Within r2SCAN, Li₅TcO₆ [C2/m, #12] (at a temperature of 300 K) is found to have a lattice thermal conductivity (a) of 4.4 W/(m K), a lattice thermal conductivity (b) of 4.2 W/(m K) and a lattice thermal conductivity (c) of 4.0 W/(m K).
Within r2SCAN, SrMnPtO₆ [P312, #149] (at a temperature of 300 K) is found to have a lattice thermal conductivity (a) of 7.5 W/(m K), a lattice thermal conductivity (b) of 7.5 W/(m K) and a lattice thermal conductivity (c) of 3.4 W/(m K).
Within r2SCAN, BiSc(BO3)2 [R-3] (at 600 K) is found to have a lattice thermal conductivity (a) of 2.9 W/(m K), a lattice thermal conductivity (b) of 2.9 W/(m K) and a lattice thermal conductivity (c) of 2.1 W/(m K).
Within r2SCAN, LuCuS₂ [Pnma, #62] (at a temperature of 300 K) is found to have a lattice thermal conductivity of 2.0 W/(m K), an isotopically pure lattice thermal conductivity of 2.0 W/(m K), a lattice thermal conductivity in 100 nm grains of 1.4 W/(m K), a lattice thermal diffusivity of 1.0 mm²/s, an isochoric heat capacity of 1.95 MJ/(m³ K) and a heat capacity weighted anharmonic linewidth percent of frequency of 4.5.